## zinc-blende BP, (111) plane strained biaxially by -3.6%, remaining dimensions unchanged
PBEsol+D3(BJ) results
strain energy: 49.30 meV atom⁻¹
mean in-plane stress σ_∥ (positive = tensile): -20.27 GPa

## Sr3As2 in P-3m1, No. 164, fixed Sr3P2 cell
DFT (PBEsol) results
nearest-neighbor distance averaged over all atoms: 3.060 Å
As-site bond length averaged over the 8 nearest neighbours: 3.171 Å

## Na3LuBr6 in R3
PET-MAD-S 1.6+D3(BJ) (machine-learned potential) results
VRH shear modulus G: 8.96 GPa
polycrystalline Young's modulus (Hill): 23.52 GPa
stiffness matrix element C11: 30.93 GPa
stiffness matrix element C12: 14.86 GPa
stiffness matrix element C13: 16.33 GPa
stiffness matrix element C33: 31.64 GPa

## ScGaAl2N4 in P-42m, No. 111
DFT (PBEsol) results
ε_s: 10

## ordered Cd0.5Hg0.5S in R3m, No. 160
hybrid DFT (HSE06) results
theoretical band-gap energy: 1.0 eV

## Ba3Ca3Bi2SbH3 in R32
DFT (PBEsol) results
theoretical band-gap energy: 0.6 eV

## InGaPAs in Pmm2, -2.4% uniaxial strain along [001]
hybrid DFT (HSE06) results
theoretical lowest direct band-gap energy E_dir: 1.208 eV

## B2NSb in I-42d, No. 122
DFT (PBEsol) results
volume per atom: 11 Å3/atom